bare tungsten(110), reaction [C2H3O2]* + MoCl5 → Cl* + [C2H3O2]MoCl4* at a full inhibitor layer of acetic acid (bound by AcOH → C2H3O2* + ½ H2; 7.4 per nm²), less one molecule per cell,, cell footprint 1.48 nm², gas pressure set to 10 Pa by transition-state theory on r2SCAN+rVV10 (remark: not checked against measurements; an upper limit; each molecule is taken to wait as the bound ion; from a constrained structure, not a true saddle; the adsorbed precursor is ionized, so this holds only at about one per cell; the true top may be higher; with estimated vibrations) => log10 of the prefactor of the reaction from the adsorbed state in s⁻¹ (400 °C) 11.4, log10 of the rate constant of the reaction from the adsorbed state in s⁻¹ (400 °C) -10.3
amorphous SiO2 with 4.1 OH per nm², reaction O-H* + AlCl3 → O-AlCl2* + HCl at a full inhibitor layer of (dimethylamino)trimethylsilane (bound by SiMe3(NMe2) + H* → SiC3H9* + C2H7N; 2.8 per nm²), 1.45 nm² cell, gas at 10 Pa by transition-state theory on r2SCAN+rVV10 (remark: not checked against measurements; one patch of a glass that a learned potential made; the slab has a lower form; with estimated vibrations) => log10 of the prefactor of the reaction from the adsorbed state in s⁻¹ (250 °C) 13.1, log10 of the rate constant of the reaction from the adsorbed state in s⁻¹ (250 °C) 0.9
bare ruthenium(0001), reaction [C6H17N2Si]* + TiCl4 → Cl* + [C6H17N2Si]TiCl3* at a full inhibitor layer of bis(dimethylamino)dimethylsilane (bound by SiMe2(NMe2)2 → SiC6H17N2* + ½ H2; 1.9 per nm²), cell footprint 1.57 nm², gas pressure set to 10 Pa by transition-state theory on r2SCAN+rVV10 (remark: not checked against measurements; from a constrained structure, not a true saddle; the adsorbed precursor is ionized, so this holds only at about one per cell; with estimated vibrations) => log10 of the prefactor of the reaction from the adsorbed state in s⁻¹ (250 °C) 12.7, log10 of the rate constant of the reaction from the adsorbed state in s⁻¹ (250 °C) 9.0